Calculated properties

hcp In by PBEsol → mass density 7.389 g cm⁻³, mean NN distance 3.274 Å, a 3.361 Å, c 5.275 Å, average distance from the In site to its 12 nearest neighbors 3.318 Å; vs experimental value: In (face-centred tetragonal, I4/mmm): density 7.3 g/cm³ (293.2 K)
CoMnGeSi (P2₁, #4), +2% (001) biaxial strain, out-of-plane dimension fixed by PBEsol (remark: doubtful) → shortest Mn–X distance (X in the first shell) 2.341 Å, longest Mn–neighbour distance in the first coordination sphere 2.906 Å
Ca2Mn2O5 (Pbam) by LDA (remark: not the ground state) → average DOS within approximately ±0.4 eV of the Fermi level 0.172 states/eV per atom, spin polarization near E_F 18.04 %, maximum atom-resolved spin moment 3.416 Bohr magnetons
TiHfS₄ (P3̄m1, #164), +2.4% uniaxial strain parallel to [0001] by PBE+D3(BJ) → mean ε_trans -0.097 %
Sc5FeN6 (P-3m1) by PET-OMat-S (machine-learned potential) → enthalpy of formation -1.60 eV per atom
Fe₂OS (P6̄m2, #187), external pressure of 10 GPa by PET-OMat-S (machine-learned potential) → mean atomic volume 12.7 Å³/atom
TiHfCN (P4/mmm), -2% biaxial strain in the (001) plane by PBE → mean atomic volume 10.7 Å³/atom
SnGeSeTe (P4/mmm, #123) by PET-OMAD-S (machine-learned potential) → G_H 24.15 GPa, VRH-averaged elastic modulus E 63.21 GPa, c11 84.07 GPa, c12 64.30 GPa, c13 12.50 GPa, c33 148.9 GPa